Computed values

Q: What does transition-state theory on optB88-vdW//r2SCAN+rVV10 (no better than guessing on published processes) give for the initial uptake of tricarbonyl(trimethylenemethane)ruthenium with no inhibitor on clean Cu(110) vs. amorphous SiO2 with 4.1 OH/nm² (under 10 Pa of precursor) (remark: r2SCAN+rVV10 missed its lab check on sticking probabilities; first steps on ideal surfaces, not a film's selectivity; one patch of a glass that a learned potential made; the reference surface relaxed to a lower form; the slab has a lower form; this approach missed its lab check on selectivity; uptake on Cu(110) may be too high)?
A: The log10 of the uptake rate ratio of Cu(110) to SiO2 at 150 °C is 4.6.